Computed values

TiRhIrGa (space group I-4m2) was studied in DFT-r2SCAN, where its calculated band gap equals 0.00 eV. Within DFT-HSE06, Rb2Np2ZrS6 (space group C2/m) is found to have a calculated band gap of 1.14 eV. Cs2PdSb2 (space group Cmcm) was studied in DFT-HSE06, where its calculated band gap equals 1.25 eV. Within DFT-HSE06, K2YNpSe4 (space group P2/m) is found to have a calculated band gap of 1.58 eV. Within DFT-r2SCAN, Pd7In2Ga2 (space group P-1) is found to have a calculated band gap of 0.00 eV. C16H18N2O (space group P-1) was studied in DFT-HSE06, where its calculated band gap equals 3.75 eV. Within DFT-HSE06, BiPd2F8 (space group C2/m) is found to have a calculated band gap of 0.00 eV. Within DFT-r2SCAN, BaSn2F6 (space group C2/c) is found to have a calculated band gap of 3.73 eV. Within DFT-HSE06, Sr2FeF7 (space group P2_1/c) is found to have a calculated band gap of 5.44 eV. Within DFT-HSE06, Sr3CaCuCo3O12 (space group Pm) is found to have a calculated band gap of 0.00 eV. Within DFT-HSE06, Ra(NH3)2(BH4)2 (space group Pnc2) is found to have a calculated band gap of 6.89 eV. CuZnP2O7 (space group P-1) was studied in DFT-HSE06, where its calculated band gap equals 4.40 eV. K2AcRhO5 (space group Immm) was studied in DFT-HSE06, where its calculated band gap equals 0.00 eV. Within DFT-HSE06, Na2NpO2F4 (space group C2/m) is found to have a calculated band gap of 4.11 eV. Within DFT-HSE06, CaPt3Si2 (space group C2/m) is found to have a calculated band gap of 0.00 eV. Within DFT-HSE06, ZrFeRhGa (space group F-43m) is found to have a calculated band gap of 0.00 eV. MgNi2Fe3Sb(PO4)6 (space group P1) was studied in DFT-HSE06, where its calculated band gap equals 1.67 eV. Ti2PdSn (space group I4/mmm) was studied in DFT-r2SCAN, where its calculated band gap equals 0.00 eV. Within DFT-r2SCAN, anhydrite-type NaClO4 is found to have a calculated band gap of 6.63 eV. Within DFT-HSE06, BiBS3O12 (space group C2/c) is found to have a calculated band gap of 6.17 eV. Ba4Mg3H14 (space group P-62m) was studied in DFT-HSE06, where its calculated band gap equals 3.63 eV. Within DFT-HSE06, CaCuF4 (space group I4/mcm) is found to have a calculated band gap of 5.62 eV. Ba2CrMoO6 (space group I4/mmm) was studied in DFT-HSE06, where its calculated band gap equals 1.22 eV. La4AuAsS2 (space group P2/m) was studied in r2SCAN+rVV10, where its calculated band gap equals 0.00 eV. Within DFT-HSE06, Ga2Te3 (space group C2/m) is found to have a calculated band gap of 0.69 eV. Measurements on Ga2Te3 (F-43m) find a band gap of 1.3 eV. VPS4 (space group C2/m) was studied in DFT-HSE06, where its calculated band gap equals 1.88 eV. Within DFT-HSE06, Tl2MgCdBr6 (space group R-3) is found to have a calculated band gap of 3.25 eV. C12H14O10 (space group P-1) was studied in DFT-HSE06, where its calculated band gap equals 4.17 eV. InSi23 (space group Pm-3n) was studied in DFT-HSE06, where its calculated band gap equals 0.00 eV. Pd6Cu3In (space group P2_1/m) was studied in DFT-r2SCAN, where its calculated band gap equals 0.00 eV. Y3CmS6 (space group P2_1/m) was studied in DFT-HSE06, where its calculated band gap equals 1.96 eV. Within DFT-HSE06, La3UO7 (space group Cmcm) is found to have a calculated band gap of 3.67 eV.